β-Al0.5Ga1.5O3–β-Al1.25Ga0.75O3 heterointerface grown on β-Al0.75Ga1.25O3(−201) by a dielectric-dependent hybrid+SOC (remark: this method failed a lab check: barrier for holes) -> hole barrier from β-Al0.5Ga1.5O3 into β-Al1.25Ga0.75O3 0.239 eV
antimonene on In2Se3-tet by r2SCAN+rVV10 -> E_bind 11.60 meV/Å², d_int 3.671 Å, interface dipole energy -0.041 eV
4H-SiC–a-Be0.6La0.4O1.2 interface by r2SCAN (remark: a learned potential made the glass) -> insulator density 4.898 g/cm³, ion-clamped dielectric constant of the insulator 3.591
P4/nmm LaCuOS(001) on Pnma AlO2H(100) by r2SCAN+rVV10 -> ideal work of separation (W_sep) 0.60 J m-2, shortest film–substrate distance 2.14 Å, interface dipole potential 0.96 eV
CdS(000-1) with a NbCr2 overlayer by r2SCAN with HSE06 band edges (remark: this method failed its lab check) -> φ_Bn 0.35 eV, φ_Bp 1.82 eV
Na4OI2(001) (I4/mmm) on top of AlInAs2(100) (P-4m2) [zincblende (110)] by r2SCAN+rVV10 with HSE06 band edges -> hole barrier from Na4OI2 into AlInAs2 -0.46 eV, electron barrier from AlInAs2 into Na4OI2 1.86 eV
diamond(110) with a VB overlayer by r2SCAN with HSE06 band edges (remark: this method failed its lab check) -> φ_Bn 4.31 eV, φ_Bp 0.98 eV
3C-SiC(001) with a PdTe overlayer by r2SCAN -> interfacial energy 1.25 J m-2
GaN–a-PScO4 interface by r2SCAN with hybrid band edges (remark: a learned potential made the glass) -> valence band offset (barrier for holes) 1.622 eV
RuO2(110) (P4_2/mnm)/TiRe(100) (Pm-3m) stack by r2SCAN+rVV10 -> ideal work of separation (W_sep) 6.14 J m-2, shortest film–substrate distance 1.97 Å, contact potential difference Φ(RuO2) − Φ(TiRe) 1.97 eV
Cr2AlC(0001) (P6_3/mmc)/CdS(0001)A (P6_3mc) stack by r2SCAN+rVV10 (remark: this method failed a lab check: work of separation) -> ideal work of separation (W_sep) 2.54 J m-2
TaC(100) (Fm-3m)/Y2Ge2O7(001) (P4_32_12) stack by r2SCAN+rVV10 -> shortest film–substrate distance 2.12 Å